Within PBE+D3(BJ), a neutral Nb-on-Mo antisite defect in NbMoSe4 (niobium molybdenum selenide) in Cm, no. 8 (36-site supercell, all Δμ = 0 relative to the elemental phases) is found to have a formation energy of -0.59 eV.
Within PBE+D3(BJ), a neutral F vacancy (1-fold site) in BiF5 in I4/m (24-atom cell, Bi-rich) is found to have a formation energy of -0.68 eV.
Within SevenNet-0 (machine-learned potential), a neutral Ni-on-Hf antisite (site 2 of 2) in Hf4Ni4PbSi3 in P-43m (24-atom cell, from the pure elements) is found to have a formation energy of 2.57 eV.
A neutral Hg-site vacancy (site 2 of 3) in ordered Cd0.5Hg0.5Te in Cm, no. 8 (36-site supercell, all Δμ = 0 relative to the elemental phases) was studied in DFT (PBEsol) (remark: doubtful), where its formation energy equals 1.61 eV.
A neutral F-site vacancy (site 2 of 3) in ordered Mg0.75Zn0.25F2 in Immm, no. 71 (36-site supercell, all Δμ = 0 relative to the elemental phases) was studied in SevenNet-l3i5+D3(BJ) (machine-learned potential), where its formation energy equals 6.24 eV.
A neutral O-site vacancy in rutile SnO2 (O-rich case, periodic cell with 24 atoms) was studied in DFT (PBEsol) (remark: doubtful: it includes the strain energy of another functional's geometry), where its formation energy equals 4.18 eV.
Within PET-MAD-S 1.6 (machine-learned potential), a neutral Pt-site vacancy (next to 8 Pt and 4 Sn) in Pt6GaSn intermetallic in P4/mmm, no. 123 (32-site supercell, all Δμ = 0 relative to the elemental phases) is found to have a formation energy of 0.87 eV.
Within DFT (PBEsol), a neutral Pt-site vacancy (site 2 of 3) in Sr4Pt3AuAs4 (strontium platinum gold arsenide) in Pmm2, no. 25 (24-site supercell, all Δμ = 0 relative to the elemental phases) (remark: doubtful: it includes the strain energy of another functional's geometry) is found to have a formation energy of 1.02 eV.
Within PET-OMat-S (machine-learned potential), a neutral P-site vacancy (8-fold site) in TiCu4P2As2 in P4/mmm, no. 123 (36-site supercell, all Δμ = 0 relative to the elemental phases) is found to have a formation energy of 0.71 eV.
Within PBE+D3(BJ), a neutral Se-on-S antisite defect (site 2 of 4) in Mo3S4SeTe in Cm, no. 8 (27-site supercell, all Δμ = 0 relative to the elemental phases) is found to have a formation energy of 0.50 eV.
Within PBE+D3(BJ), a neutral As-on-Ga antisite defect in GaIn2SbAs2 in P3m1, no. 156 (24-site supercell, all Δμ = 0 relative to the elemental phases) (remark: doubtful) is found to have a formation energy of 1.41 eV.
A neutral W-on-Ti antisite (site 2 of 2) in WTi3C4 in R-3m (32-atom cell, from the pure elements) was studied in r2SCAN+D3(BJ)-ATM, where its formation energy equals 1.58 eV.
Within DFT (PBE), a neutral N-site vacancy (next to 1 B) in AlBN2 in R3m, no. 160 (28-site supercell, all Δμ = 0 relative to the elemental phases) is found to have a formation energy of 4.33 eV.
Within DFT (PBEsol), a neutral S-site vacancy in a sheet of ZrSSe (36-site supercell, all Δμ = 0 relative to the elemental phases) is found to have a formation energy of 2.74 eV.
A neutral Ge interstitial in ordered Ge0.75Si0.25 in P-1, no. 2 (Ge-rich case, periodic cell with 32 atoms) was studied in r2SCAN+D3(BJ) (remark: doubtful: it includes the strain energy of another functional's geometry), where its formation energy equals 4.49 eV.
A neutral Al-on-Ti antisite defect (site 1 of 2) in ordered Ti2In0.5Al0.5C in P-6m2, no. 187 (32-site supercell, all Δμ = 0 relative to the elemental phases) was studied in DFT (PBEsol) (remark: doubtful: it includes the strain energy of another functional's geometry), where its formation energy equals 1.89 eV.